{"formula": "La₂Fe₃CoGe₄", "sg": "C222", "xc": "isotropic Eliashberg theory in PBEsol", "isotropic Migdal–Eliashberg critical temperature [K]": 0.0}
{"formula": "L12 Ni₃Ge", "xc": "isotropic Eliashberg theory in PBEsol", "isotropic Migdal–Eliashberg critical temperature [K]": 0.0}
{"formula": "Ti₄CN₃", "sg": "Pm-3m", "xc": "isotropic Eliashberg theory in PBEsol", "isotropic Migdal–Eliashberg critical temperature [K]": 3.6}
{"formula": "TcMn6Os", "sg": "P-6m2", "xc": "isotropic Eliashberg theory in PBEsol", "isotropic Migdal–Eliashberg critical temperature [K]": 11.3}